At the RS-DDH level, LiSiNO [Pmmn] (on the lattice of LiTiNO) shows a calculated E_g of 4.87 eV. At the hybrid DFT (HSE06) level, Ge [P43212] (-1.5% biaxial strain in the (001) plane) shows a calculated E_g of 1.03 eV. As measured, WS2 (R3m) has an optical gap of 2.07 eV (3R). According to DD-PBE0, 3R-WS2 has a calculated E_g of 1.43 eV. At the DD-r²SCANH level, BaSrBi2S5 [Cm, #8] (+2.4% [100]/[010] shear strain) shows a calculated E_g of 2.18 eV.